Calculated properties

r2SCAN on r2SCAN+rVV10 geometries run on unsupported (101) thin film of I41/amd anatase TiO2 with a thickness of 6 metal-atom layers, 2×1 cell, bare, doped with 1 Mg for Ti and 1 O vacancy per 39 Å² cell, dopants in the second cation layer (remark: the same calculation in r2SCAN+rVV10 missed its lab check) finished: E_seg relative to the middle of the film (negative means favorable) = -0.091 eV per Mg